Calculated properties

## unsupported 3-cation-layer HfO2 (210) slab cleaved from the antipolar Pbca phase, indices in the a, b, c = 10.0, 5.2, 5.0 Å setting, adsorbate-free
HSE06 on r²SCAN+rVV10 geometries results
remark: this method missed its lab check; it may have no barrier to the lower form; only metastable; the k-mesh can miss a band edge
bulk-referenced ionization potential on the side with the higher vacuum level: 6.84 eV
ionisation energy from the bulk band edge (face with the lower vacuum level): 6.81 eV

## M-phase (P21/c) ZrO2 (100) film with 6 layers of metal ions and vacuum on both sides, pristine surface, (2×1) cell
r²SCAN+rVV10 results
remark: not checked against measurements; the k-mesh can miss a band edge
IP (average of both sides): 7.53 eV
electron affinity referenced to the mean vacuum level of the two surfaces: 3.59 eV
calculated bandgap (counting any surface states): 3.93 eV

## M-phase (P21/c) Hf0.5Zr0.5O2 (010) film with 6 layers of metal ions and vacuum on both sides, Hf and Zr ordered on alternate planes, bare slab biaxially strained by +3%
HSE06 on r²SCAN+rVV10 geometries results
remark: this method missed its lab check; the k-mesh can miss a band edge
bulk-referenced ionization potential on the side with the higher vacuum level: 8.97 eV
ionisation energy from the bulk band edge (face with the lower vacuum level): 8.87 eV